formula, space group, case, theory, remark, energy of substitution [eV]
monoclinic AlHf5Sn2, C2/c, "Sc_Hf defect (15-fold site), 1-in-20 replacement", rev-vdW-DF2, doubtful: it includes the strain energy of another functional's geometry, -0.15
La2Pd4AgSb3, C222, "Sn substituting for Sb (5-fold site), 1 in 9", r2SCAN+SOC, doubtful: it includes the strain energy of another functional's geometry, 0.43
tetragonal O6Ru2Zn, P42/mnm, "Ir_Ru defect, 1-in-8 replacement", r2SCAN, doubtful, 0.68
trigonal CSi, P3m1, "Li_Si defect (site 5 of 5), 1-in-35 replacement", MACE-MPA-0 (machine-learned potential), -, 3.70
monoclinic Ga4In4Se7Te, Pm, "Hg_In defect (site 1 of 4), 1-in-8 replacement", r2SCAN+D3(BJ), -, 1.43
trigonal Mo2S8WZr, P3m1, "Bi_Mo defect (site 2 of 2), 1-in-8 replacement", PET-OMat-S (machine-learned potential), doubtful: it includes the strain energy of another functional's geometry, 5.52
monoclinic Ca5SrTe6, C2/m, "I_Te defect (site 1 of 2), 1-in-18 replacement", r2SCAN, doubtful, 0.83
tetragonal PRh3Y, I4mm, "Pt_Rh defect (12-fold site), 1-in-15 replacement", TM, doubtful: it includes the strain energy of another functional's geometry, -0.27